First-principles data

r²SCAN gives Al8 Mg1 [#139] a volume of 17 Å³/atom.

r2SCAN+rVV10 predicts that K4 Pa3 Te8 U1 [#166] has a volume of 35 Å³/atom.

r²SCAN gives LiHf2S4 [C2/m] a volume of 20 Å³/atom.

r²SCAN predicts that NiRhZnIn [F-43m] has a volume of 14 Å³/atom.

r²SCAN predicts that Ga1 Mn1 Zr2 [#123] has a volume of 19 Å³/atom.

r²SCAN gives Fe3 Ir1 P8 [#10] a volume of 13 Å³/atom.

r²SCAN predicts that Hf2 P3 Y1 [#71] has a volume of 19 Å³/atom.

r2SCAN+rVV10 gives Ag1 La1 S3 Sr1 [#63] a volume of 25 Å³/atom.